Computed values

Calculations on the reaction SiH<sub>4</sub>* + F* → SiH<sub>3</sub>* + HF* on the W(110) surface with harmonic transition-state theory on r2SCAN+rVV10//rev-vdW-DF2 (remark: the same calculation in rev-vdW-DF2 missed its lab check on barriers; probably too high; only an estimate, as no saddle converged) yield a log10 of the forward rate constant in s⁻¹ (200 °C, per site at unit coverages) of -1.2, a log10 of the forward rate constant in s⁻¹ (300 °C, per site at unit coverages) of 1.6 and a log10 of the forward rate constant in s⁻¹ (400 °C, per site at unit coverages) of 3.6.